crystal  symmetry  system  functional  result
Pt2AgB  Cmmm  -  r2SCAN meta-GGA  density of states within about 0.4 eV of the Fermi energy 0.325 states/eV per atom
RhAu  P4/mmm, No. 123  -  DFT-LDA  density of states within about 0.4 eV of the Fermi energy 1.422 states/eV per atom; maximum atom-resolved spin moment 0.000 Bohr magnetons; alloy formation energy referenced to the Fm-3m phases of gold and rhodium 271.1 meV per atom
Zr2Sn  P4/nmm, No. 129  -  optPBE-vdW  density of states within about 0.4 eV of the Fermi energy 0.852 states/eV per atom
Ti6Nb2VZn3  Cmmm  +2.4% biaxial strain in the (001) plane  HISS  density of states within about 0.4 eV of the Fermi energy 0.856 states/eV per atom; total energy per atom referenced to zero strain 8.301 meV per atom; ⟨σ_∥⟩ (tension positive) 3.382 GPa